formula; case; method; remark; site-averaged interlayer electrostatic potential difference φ_upper − φ_lower [mV]
bilayer of GaSe-type GaInS2 (S-In-Ga-S from the bottom) on GaSe-type GaInS2 (S-Ga-In-S from the bottom) in AbbA BccB stacking; site order: bottom to top, uppercase = anion; HSE06 on r2SCAN+rVV10 geometries; not checked against measurements; 3.5
bilayer of MoSiGeN4 (N-Ge-N-Mo-N-Si-N from the bottom) on MoSiGeN4 (N-Si-N-Mo-N-Ge-N from the bottom) in AbBcBbA BcCaCcB stacking; site order: bottom to top, uppercase = anion; HSE06 on r2SCAN+rVV10 geometries; not checked against measurements; 88.6